We ran GGA-PBE on α-zirconium (ε_biax = +1.5% in the (10-10) plane) (remark: doubtful) and found that its mean carrier speed at the Fermi energy is 2.874 10⁵ m/s and its energy difference ΔE with respect to the unstrained lattice is 4.143 meV per atom.
When FeCoPtNi (Pmmm) is calculated with r²SCAN (remark: doubtful), the mean carrier speed at the Fermi energy is 4.638 10⁵ m/s.
We ran GGA-PBEsol on CdSnS2 (P4mm) (at p = 1 GPa) and found that its mean carrier speed at the Fermi energy is 3.933 10⁵ m/s.
We ran LDA (VWN) on ZnEuSe2 (R-3m) and found that its mean carrier speed at the Fermi energy is 1.348 10⁵ m/s and its largest local spin magnetic moment μ_spin is 6.779 μ_B.